[PBEsol (partly with r2SCAN force constants) + T-matrix and Boltzmann transport] 3C-SiC (F-43m), Cr on C's site, charge +2, 2 unpaired electrons, Cr relaxed off the site, like an interstitial beside a vacancy, no free-carrier scattering, 1e20 defects/cm³, 300 K, relaxation-time approximation (remark: the same calculation in r2SCAN missed its lab check on dopants that give free carriers; the defect's scattering is probably a little low; leaves out scattering by the defect's spin or reorientation; may not be converged in the phonon mesh; from a small supercell, whose images affect the defect strongly; the force constants are rough; sensitive to a small gap between the defect's levels): cut-off frequency below which phonon modes account for 50% of the lattice heat conduction = 1.8 THz, phonon MFP Λ at κ_cum/κ_L = 50% = 2200 nm